Computed values

[DFT-r2SCAN] LaSrNaH₆ [P3]: quadrupole coupling size (Sr) = 4.26 MHz, highest NQR line (Sr) = 0.710 MHz, field gradient Vzz (La) = -9.44 ×10²¹ V/m², field gradient's asymmetry (La) = 0.00, quadrupole coupling size (La) = 47.0 MHz, highest NQR line (La) = 10.1 MHz
[DFT-r2SCAN] PuSrNa₂S₄ [P2/m]: site moments (Pu) = 4.05 μB
[DFT-HSE06] LiUI4Br2 [C2/m]: calculated least direct gap = 2.01 eV
[DFT-r2SCAN] Ga₃Co₂Sc₂ [C2/m]: quadrupole coupling size (Co) = 29.6 MHz, highest NQR line (Co) = 5.79 MHz
[DFT-r2SCAN] Hf3Pd2Al4 [C2/m]: absorption of a small sphere in water (400 to 700 nm) = 16 μm²/μm³, absorption of a small sphere in water (700 to 1350 nm) = 6.1 μm²/μm³
[r2SCAN+rVV10] C14H15ClHg2I2N2OS [P-1]: quadrupole coupling size (S) = 32.6 MHz, highest NQR line (S) = 16.5 MHz, field gradient Vzz (Cl) = 16.4 ×10²¹ V/m², field gradient's asymmetry (Cl) = 0.15, quadrupole coupling size (Cl) = 32.4 MHz, highest NQR line (Cl) = 16.2 MHz
[r2SCAN+rVV10] Ba₄PIBr₂ [P2/m]: calculated band gap with spin-orbit coupling = 0.00 eV
[DFT-r2SCAN] In₂CaGe₂ [P3̄m1]: unscreened plasma energy of free electrons = 1.77 eV, least unscreened plasma energy over polarisations = 1.30 eV, lowest plasmon = 13.05 eV, sunlight absorbed by an opaque piece = 50 %, daylight through a 10 nm film = 15 %, width of hyperbolic range = 0.00 eV
[DFT-r2SCAN] Pd2PtGe [Fmmm]: nearest neighbours (Pt–Ge) = 2.48 Å, nearest neighbours (Pd–Ge) = 2.49 Å
[r2SCAN+rVV10] Cu₂BaTe₂Se₆ [P1̄]: volume = 27.2 Å³/atom
[DFT-r2SCAN] Al₃PdZr₃Si₂ [P6̄2m]: electrons per atom (filled shells, Zr 4d) = 3.2, band centre from the Fermi level (filled shells, Zr 4d) = -2.44 eV, electrons per atom (filled shells, Pd 4d) = 9.3, band centre from the Fermi level (filled shells, Pd 4d) = -4.66 eV, electrons per atom (filled shells, Al 3p) = 2.2, band centre from the Fermi level (filled shells, Al 3p) = -3.94 eV
[DFT-r2SCAN] Ga₂AgCa [Cmcm]: field gradient Vzz (Ca) = 0.93 ×10²¹ V/m², field gradient's asymmetry (Ca) = 0.19, quadrupole coupling size (Ca) = 0.917 MHz, highest NQR line (Ca) = 0.196 MHz, field gradient Vzz (Ag) = -3.96 ×10²¹ V/m², field gradient's asymmetry (Ag) = 0.66
[r2SCAN+U] NiGeTaO₆ [P4₂nm]: magnetic moment = 0.11 μB/atom
[r2SCAN+U shifted to the HSE06 gap] WBaF₇ [P2₁/m]: refractive index at long wavelengths = 1.63, electronic permittivity = 2.66, refractive index at 589 nm = 1.64, birefringence at long wavelengths = 0.019, birefringence at 589 nm = 0.037, onset of direct absorption at 1 per μm = 5.14 eV
[r2SCAN+rVV10] YbCd2Sb2 [P-3m1]: electrons per atom (filled shells, Yb 5d) = 1.8, electrons per atom (filled shells, Yb 4f) = 13.9, band centre from the Fermi level (filled shells, Yb 4f) = -0.29 eV, electrons per atom (filled shells, Cd 4d) = 10, band centre from the Fermi level (filled shells, Cd 4d) = -9.88 eV, electrons per atom (filled shells, Sb 5s) = 1.6
[DFT-r2SCAN] Zn₃Au₉Mg₂ [C222]: volume = 17.6 Å³/atom
[DFT-r2SCAN] Ti4VH10 [I4/m]: mean Bader basin volume (Ti) = 9.6 Å³, mean Bader basin volume (V) = 9.9 Å³, mean Bader basin volume (H) = 5.7 Å³
[DFT-r2SCAN] SrPt2AlGe [P4/nmm]: absorption of a small sphere in water (400 to 700 nm) = 32 μm²/μm³, absorption of a small sphere in water (700 to 1350 nm) = 5.7 μm²/μm³
[DFT-r2SCAN] GaFe₂Sc₈ [C2/m]: states at the Fermi level = 0.57 per eV per atom
[DFT-r2SCAN] Co2NiP [I-4]: states at the Fermi level = 0.46 per eV per atom
[DFT-r2SCAN] MnYbSi [Pnma]: interband ε2 (3 eV) = 11, interband ε2 (5 eV) = 7.8
[DFT-r2SCAN] Ga₃Pd₄MgSr₂ [P4̄m2]: interband ε2 (0.5 eV) = 81, interband ε2 (0.75 eV) = 49, interband ε2 (1 eV) = 35, interband ε2 (1.25 eV) = 24, interband ε2 (1.5 eV) = 18, interband ε2 (2 eV) = 9.4
[DFT-r2SCAN] La2Pd2AsP [P-6m2]: wavelength (dip in reflectance) = 430 nm, reflectance (dip in reflectance) = 38 %
[r2SCAN+U] dicalcium manganate (Ca₂MnO₄) [I4/mmm]: distance to the next valence band of its spin = 0.09 eV
[r2SCAN+U] Zn3Mn6O16 [P21]: formation energy = -1.66 eV/atom
[DFT-r2SCAN] TlH₃As₄O₁₂ [P1]: bulk modulus = 31 GPa
[DFT-r2SCAN] GaZnPt [Cm]: mean Bader charge (Pt) = -1.19 e, mean Bader charge (Zn) = 0.53 e, mean Bader charge (Ga) = 0.66 e
[r2SCAN+rVV10] NiTa₂Se₄S₂ [C2/m]: mean interband ε2 from 800 to 2500 nm = 6.0
[r2SCAN shifted to the HSE06 gap + SOC] YPbTlBr₆ [P3̄1c]: refractive index at 589 nm (across c) = 2.14, refractive index at 589 nm (along c) = 2.08
[r2SCAN+rVV10] UBa₂K₂Se₆ [C2/m]: band centre from the valence band top (filled shells, U 5f) = -0.96 eV, electrons per atom (filled shells, Se 4p) = 4.8, band centre from the valence band top (filled shells, Se 4p) = -1.34 eV
[DFT-r2SCAN] ZnCu₄Ni₄ [I4/mmm]: elastic constant (C11) = 319 GPa, elastic constant (C12) = 82.8 GPa, elastic constant (C13) = 151 GPa, elastic constant (C33) = 241 GPa, elastic constant (C44) = 112 GPa, elastic constant (C66) = 34.9 GPa
[DFT-r2SCAN] TiHf₂N₂ [C2/m]: mean Bader charge (Hf) = 1.54 e, mean Bader charge (Ti) = 0.89 e, mean Bader charge (N) = -1.98 e